Computed values

Calculations on ScAlZrSe5 [Pm, no. 6] with r²SCAN+rVV10 yield a volume of 25.3 Å³/atom.
Calculations on NaReSiO6 [P21/c, no. 14] with r2SCAN yield a volume of 14.6 Å³/atom.
Calculations on SrFe6Sb [P-6m2] with r2SCAN yield a volume of 16.3 Å³/atom.
Calculations on Li2Mn3Ga2Te8 [F222] with r2SCAN yield a volume of 31.0 Å³/atom.
Calculations on Na2HfS3 [Cmcm, no. 63] with HSE06 yield a volume of 24.3 Å³/atom.
With r2SCAN, we obtain for Cr6PdGa4 [I4/mmm, no. 139] a volume of 13.7 Å³/atom.
Calculations on TiP3N6 [P21/c, no. 14] with r²SCAN+rVV10 yield a volume of 10.4 Å³/atom.
With r²SCAN+rVV10, we obtain for Cu3AlAs2 [Cm] (no spin) a volume of 16.6 Å³/atom.